Simulation summary

At the r²SCAN level, Sc₄HfRu (space group #123) shows a mean Bader basin volume (Sc) of 15.5 Å³, a mean Bader basin volume (Hf) of 38.4 Å³ and a mean Bader basin volume (Ru) of 31.3 Å³.

At the r²SCAN level, CuAu2GeSe4 (space group I-4) shows an electrons per atom (filled shells, Cu 3d) of 9.7, a band centre from the Fermi level (filled shells, Cu 3d) of -2.28 eV, an electrons per atom (filled shells, Au 5d) of 9.6, a band centre from the Fermi level (filled shells, Au 5d) of -3.58 eV, an electrons per atom (filled shells, Ge 4s) of 1.4 and a band centre from the Fermi level (filled shells, Ge 4s) of -9.67 eV.

According to r²SCAN, MnIn₂AlS₆ (space group #15) has an electron mass (at 4° from [10−1]) of 2.3 m_e, an electron mass (along b) of 3.8 m_e and an electron mass (at 28° from [101]) of 13 m_e.

At the r²SCAN level, PuNiAs (space group #194) shows a magnetisation of 1.04 T and a spin polarisation at Fermi level of 82 %.

According to r²SCAN, BaCaCuSi3 (space group Fmmm) has an energy of formation of -0.51 eV/atom.

According to r²SCAN, Ni₂Cu₃ (space group #166) has a colour CIELAB (L*) of 83, a colour CIELAB (a*) of 2, a colour CIELAB (b*) of 4 and a colour CIELAB (C*) of 5.

According to r²SCAN, AgZnAl₂ (space group #12) has a mean Bader charge (Ag) of -0.97 e, a mean Bader charge (Zn) of -0.44 e and a mean Bader charge (Al) of 0.71 e.

At the r²SCAN level, SrAl₂(PO₄)₂F₂ (space group #19) shows a mean Bader charge (Sr) of 1.71 e, a mean Bader charge (Al) of 2.63 e, a mean Bader charge (P) of 3.90 e, a mean Bader charge (O) of -1.62 e and a mean Bader charge (F) of -0.91 e.

At the r²SCAN level, Nb₆Mo₂Ga (space group #164) shows a quadrupole coupling size (Ga) of 6.22 MHz and a highest NQR line (Ga) of 3.11 MHz.

At the r²SCAN level, NbMnB₄ (space group #55) shows a volume of 8.5 Å³/atom.

At the r²SCAN+rVV10 level, In₂GaBi (space group #123) shows an absorption of a small sphere in water (400 to 700 nm) of 4.4 μm²/μm³ and an absorption of a small sphere in water (700 to 1350 nm) of 1.4 μm²/μm³.

At the r²SCAN+rVV10 level, Na₃Pb₂USe₆ (space group #12) shows a distance to the next valence band of its spin of 0.00 eV.

At the r²SCAN+rVV10 level, Rb₂CuAuS₂ (space group #12) shows an elastic constant (C11) of 49.5 GPa, an elastic constant (C12) of 14.0 GPa, an elastic constant (C13) of 18.8 GPa, an elastic constant (C22) of 20.8 GPa, an elastic constant (C23) of 8.2 GPa and an elastic constant (C33) of 58.5 GPa.

At the r²SCAN+rVV10 level, LaBiSe (space group #139) shows a states at the Fermi level per eV per atom of its element (La 5d) of 0.090, a states at the Fermi level per eV per atom of its element (La 4f) of 0.011, a states at the Fermi level per eV per atom of its element (Bi 6s) of 0.016, a states at the Fermi level per eV per atom of its element (Bi 6p) of 0.12 and a states at the Fermi level per eV per atom of its element (Se 4p) of 0.008.

According to r²SCAN+U shifted to the HSE06 gap, CdMnV2O7 (space group C2) has a refractive index at long wavelengths of 2.16, an electronic permittivity of 4.69, a refractive index at 589 nm of 2.30, a birefringence at long wavelengths of 0.124, a birefringence at 589 nm of 0.138 and a Abbe number of 9.1.

At the r²SCAN level, CaIn₂Sn₂ (space group #63) shows a resistivity times mean free path along worst axis of 14.0 ×10⁻¹⁶ Ω m².

At the r²SCAN level, RbCdPdF₆ (space group #74) shows a mean electron mass of 2.40 m_e.

At the r²SCAN level, Sr₂Pd₃Sb₂ (space group #12) shows a reflectance (450 nm) of 40 %, a reflectance (550 nm) of 43 %, a reflectance (633 nm) of 45 % and a reflectance (650 nm) of 46 %.

At the r²SCAN+rVV10 shifted to the HSE06 gap level, SO₂F₂ (space group #92) shows an onset of direct absorption at 1 per μm of 8.57 eV, a calculated onset above band gap of 0.24 eV, an onset of direct absorption at 10 per μm of 9.98 eV, a direct absorption at 589 nm of 0.00 per μm and an efficiency of an ideal solar cell 0.5 μm thick by direct absorption of 0.0 %.

At the r²SCAN level, Sr₂SbO₂Se₂ (space group #12) shows a states at the Fermi level of 0.28 per eV per atom.

At the r²SCAN+U level, Zn₃Ni₄Sb₂O₁₂ (space group #15) shows an electron mass (along [10−1]) of 0.31 m_e, an electron mass (along b) of 0.31 m_e and an electron mass (at 26° from [101]) of 0.33 m_e.

According to r²SCAN, Ca₃YIn₄ (space group #123) has a colour CIELAB (L*) of 83, a colour CIELAB (a*) of -3, a colour CIELAB (b*) of 1 and a colour CIELAB (C*) of 3.

According to r²SCAN, GdMg₂Cu₉ (space group #194) has a mean Bader basin volume (Gd) of 16.9 Å³, a mean Bader basin volume (Mg) of 6.3 Å³ and a mean Bader basin volume (Cu) of 15.8 Å³.

According to r²SCAN, TiW₂B₂ (space group #127) has a states at the Fermi level per eV per atom of its element (Ti 3d) of 0.38, a states at the Fermi level per eV per atom of its element (W 5d) of 0.23 and a states at the Fermi level per eV per atom of its element (B 2p) of 0.042.